Simulation summary

[DFT-PBEsol] YAl3O6 in R3, no. 146 (remark: doubtful: it includes the strain energy of another functional's geometry): formation energy = -3.14 eV per atom
[DFT-PBEsol] GeCSi6O16 in P-4: formation energy = -2.47 eV per atom